First-principles data

## Y3Sc4N7 in #160, Pb_Sc defect (site 2 of 4), 1 in 12
PBEsol results
remark: doubtful: it relaxed to a cell whose proportions differ from the given one's by over 8%
net spin magnetization integrated over the cell: 0.321 μ_B
highest spin moment of any atom: 0.045 μ_B

## Ca2WMoO8 in #5, Y_Ca defect (site 1 of 2), 1 in 4
PBEsol results
net spin magnetization integrated over the cell: 0.999 μ_B
highest spin moment of any atom: 0.317 μ_B

## Al2AsP in P-4m2, neutral Al-on-As antisite, 32-atom cell
PBEsol+D3(BJ) results
remark: doubtful: the moment doesn't fit the electron count, so bands are partly filled on this k-mesh
net spin magnetization integrated over the cell: 1.683 μ_B
highest spin moment of any atom: 0.136 μ_B

## K5CuSb2 in R-3m, Sn substituting for Sb, under +1.2% of biaxial strain in the (0001) plane (on the ordered crystal's own axes), 1 in 8
PBEsol results
net spin magnetization integrated over the cell: 1 μ_B
highest spin moment of any atom: 0.086 μ_B

## zinc-blende SiC, In_Si defect, 1 in 27
PBEsol+D3 results
remark: doubtful: the moment doesn't fit the electron count, so bands are partly filled on this k-mesh
net spin magnetization integrated over the cell: 0.735 μ_B
highest spin moment of any atom: 0.069 μ_B

## Li2HfO3 in #12, Nb_Hf defect, 25% Nb
HSE06 results
remark: doubtful
net spin magnetization integrated over the cell: 0.998 μ_B
highest spin moment of any atom: 0.796 μ_B

## ordered Ga1.5Al0.5O3 in #146, Hg_Ga defect (site 3 of 3), 1 in 12
PBEsol results
net spin magnetization integrated over the cell: 1 μ_B
highest spin moment of any atom: 0.168 μ_B

## ordered GaTe0.75Se0.25 in #156, Sb_Te defect (site 2 of 3), 1 in 12
HSEsol results
remark: doubtful
net spin magnetization integrated over the cell: 0.500 μ_B
highest spin moment of any atom: 0.107 μ_B

## TiSiO4 in #3, Sb_Si defect (site 2 of 2), 1 in 6
r2SCAN results
net spin magnetization integrated over the cell: 1 μ_B
highest spin moment of any atom: 0.230 μ_B

## CrO3 in Ama2, neutral Cr vacancy, 32-atom cell
rVV10 results
net spin magnetization integrated over the cell: 0.000 μ_B
highest spin moment of any atom: 0.406 μ_B

## PbMnI4 in #166, Br_I defect (next to 3 Mn), 1 in 16
r²SCAN+rVV10 results
net spin magnetization integrated over the cell: 20 μ_B
highest spin moment of any atom: 4.574 μ_B

## MgTaNbO6 in #113, neutral Ta_Mg defect, 36-atom cell
PBEsol results
remark: doubtful: the moment doesn't fit the electron count, so bands are partly filled on this k-mesh
net spin magnetization integrated over the cell: 2.053 μ_B
highest spin moment of any atom: 0.374 μ_B

## CaV2O6 in #12, Mo_V defect, 16.7% Mo
r2SCAN results
net spin magnetization integrated over the cell: 1 μ_B
highest spin moment of any atom: 0.438 μ_B

## In2Al2As3Sb in #160, neutral In_Sb defect, 32-atom cell
PBE results
net spin magnetization integrated over the cell: 0.000 μ_B
highest spin moment of any atom: 0.000 μ_B

## α-PbF2 in #62, In_Pb defect, 1 in 8
PBEsol results
net spin magnetization integrated over the cell: 0.999 μ_B
highest spin moment of any atom: 0.441 μ_B

## Al2CS in #156, Sn_Al defect (4-fold site), 1 in 18
SCAN results
remark: doubtful
net spin magnetization integrated over the cell: 1 μ_B

## ordered Ge2.5Si0.5N4 in #166, neutral V_Ge defect (6-fold site), 28-atom cell
PBEsol results
remark: doubtful: the moment doesn't fit the electron count, so bands are partly filled on this k-mesh
net spin magnetization integrated over the cell: 0.972 μ_B
highest spin moment of any atom: 0.066 μ_B

## In3Al2N5 in R3m, Pb substituting for In (site 2 of 3), 1 in 12
r²SCAN+rVV10 results
remark: doubtful: the moment doesn't fit the electron count, so bands are partly filled on this k-mesh
net spin magnetization integrated over the cell: 0.778 μ_B
highest spin moment of any atom: 0.211 μ_B

## beta-NaFeO2-type MgSiN2, Au_Mg defect, 1 in 8
PBE results
remark: doubtful
net spin magnetization integrated over the cell: 0.182 μ_B
highest spin moment of any atom: 0.057 μ_B

## ordered Ge0.0625Si0.9375 in #38, In_Si defect (site 4 of 8), 1 in 30
HSE06 results
remark: doubtful
net spin magnetization integrated over the cell: 0.000 μ_B
highest spin moment of any atom: 0.000 μ_B

## orthorhombic FeS2, Cl_S defect, 1 in 16
r2SCAN results
net spin magnetization integrated over the cell: 1 μ_B
highest spin moment of any atom: 0.295 μ_B

## InAl2BP4 in #156, neutral V_Al defect (site 2 of 2), 32-atom cell
PBE+D3(BJ) results
remark: doubtful
net spin magnetization integrated over the cell: 0.335 μ_B
highest spin moment of any atom: 0.056 μ_B

## SiSSe in #1, P_Se defect (site 1 of 4), 8.33% P
PBE results
net spin magnetization integrated over the cell: 1 μ_B
highest spin moment of any atom: 0.761 μ_B

## LaZnPO in #129, neutral V_P defect, under -2.4% of biaxial strain in the (001) plane (on the ordered crystal's own axes), 32-atom cell
mBJ results
net spin magnetization integrated over the cell: 1 μ_B
highest spin moment of any atom: 0.059 μ_B

## Sn4SSe7 in P3m1, I substituting for Se (site 5 of 7), 1 in 21
optB88-vdW results
remark: doubtful
net spin magnetization integrated over the cell: 0.001 μ_B
highest spin moment of any atom: 0.000 μ_B

## TiSiC2 in #156, P_C defect (site 2 of 6), 1 in 18
WC results
net spin magnetization integrated over the cell: 0.998 μ_B
highest spin moment of any atom: 0.113 μ_B

## 2H-WSe2, Br_Se defect, under +1% of biaxial strain in the (0001) plane, 6.25% Br
LDA results
remark: doubtful
net spin magnetization integrated over the cell: 0.001 μ_B
highest spin moment of any atom: 0.000 μ_B

## InGaAlN3 in P3m1, Pb substituting for Ga, 1 in 4
HSEsol results
remark: doubtful
net spin magnetization integrated over the cell: 0.500 μ_B
highest spin moment of any atom: 0.081 μ_B

## NaLiBa2H6 in #225, Cd_Na defect, 1 in 4
revTPSS results
remark: doubtful
net spin magnetization integrated over the cell: 0.326 μ_B
highest spin moment of any atom: 0.015 μ_B

## Ga3Al2N5 in I-4m2, Zn substituting for Al, 25% Zn
r2SCAN results
net spin magnetization integrated over the cell: 0.987 μ_B
highest spin moment of any atom: 0.136 μ_B

## SiO2 in #198, neutral V_Si defect (site 1 of 2), 24-atom cell
PBEsol results
net spin magnetization integrated over the cell: 4 μ_B
highest spin moment of any atom: 0.505 μ_B

## Y2Ga2AlInN6 in #1, neutral V_Y defect (site 1 of 2), 36-atom cell
r2SCAN results
net spin magnetization integrated over the cell: 3 μ_B
highest spin moment of any atom: 0.615 μ_B